We ran HISS on S4Se4Sn3Ta in P2/m and found that its density of states N(E) averaged over approximately EF ± 0.4 eV is 0.136 states/eV per atom.
We ran r2SCAN on Ca substituting for Mn (5-fold site) in Mn3N2 in I4/mmm (1 in 24) and found that its density of states N(E) averaged over approximately EF ± 0.4 eV is 0.387 states/eV per atom, its spin polarization P close to the Fermi level is 11.69 %, its total spin moment per cell is 3.835 Bohr magnetons and its maximum local spin moment is 3.424 Bohr magnetons.
When a vanadium substitutional on Ta in Nb2Rh3Ta in P4/mmm (1 in every 4 substituted) is calculated with HSE06, the density of states N(E) averaged over approximately EF ± 0.4 eV is 0.658 states/eV per atom.
We ran r2SCAN on the Sc_Se (q = 0) defect (next to 1 Ca and 5 Sc) in CaScSe2 in P4/nmm (32-atom simulation cell) and found that its density of states N(E) averaged over approximately EF ± 0.4 eV is 0.452 states/eV per atom.
When Al3Hf2Zr2 in Cmmm is calculated with r2SCAN+SOC, the density of states N(E) averaged over approximately EF ± 0.4 eV is 0.511 states/eV per atom.
We ran r2SCAN+SOC on D019 Ti3Sn in P63/mmc and found that its density of states N(E) averaged over approximately EF ± 0.4 eV is 1.115 states/eV per atom.
When the Cd_Ag defect (next to 8 Ag and 4 Ga) in Ag6GaSn in P4/mmm (1 in every 24 substituted) is calculated with r2SCAN+rVV10 (remark: doubtful), the density of states N(E) averaged over approximately EF ± 0.4 eV is 0.263 states/eV per atom.
When the Nb_Ti defect in AlInTi2 in P4/mmm (1 in every 16 substituted) is calculated with optPBE-vdW, the density of states N(E) averaged over approximately EF ± 0.4 eV is 0.800 states/eV per atom.
When AlCu3Sc2 in P63/mmc is calculated with PBEsol, the density of states N(E) averaged over approximately EF ± 0.4 eV is 0.760 states/eV per atom.
We ran r2SCAN+rVV10 on AgAu4Ni in P4/mmm and found that its density of states N(E) averaged over approximately EF ± 0.4 eV is 0.625 states/eV per atom.
When Ca2InGaP2 in P4mm is calculated with r2SCAN, the density of states N(E) averaged over approximately EF ± 0.4 eV is 0.254 states/eV per atom.
We ran mBEEF on a neutral Fe-on-Nb antisite in TiNbFe4 in F-43m (24-atom cell) (remark: doubtful) and found that its density of states N(E) averaged over approximately EF ± 0.4 eV is 0.841 states/eV per atom, its spin polarization P close to the Fermi level is -24.72 %, its total spin moment per cell is 31.89 Bohr magnetons and its maximum local spin moment is 3.196 Bohr magnetons.
We ran HISS on Ag substituting for Ir in Ti3Ir2Si3 in Cmcm (1 in 12) and found that its density of states N(E) averaged over approximately EF ± 0.4 eV is 0.416 states/eV per atom.
We ran PBEsol on the V_Sn (q = 0) defect (next to 6 As) in AsSn2Te in P-3m1 (36-atom simulation cell) and found that its density of states N(E) averaged over approximately EF ± 0.4 eV is 0.440 states/eV per atom.
When the Pd_Ta (q = 0) defect in Pd9Ta2Zn in P4/mmm (24-atom simulation cell) is calculated with HISS, the density of states N(E) averaged over approximately EF ± 0.4 eV is 0.311 states/eV per atom.
We ran BEEF-vdW on the Co_Rh defect in Pt2RhZn in Cmmm (1 in every 8 substituted) and found that its density of states N(E) averaged over approximately EF ± 0.4 eV is 0.793 states/eV per atom, its spin polarization P close to the Fermi level is -6.00 %, its total spin moment per cell is 1.218 Bohr magnetons and its maximum local spin moment is 1.687 Bohr magnetons.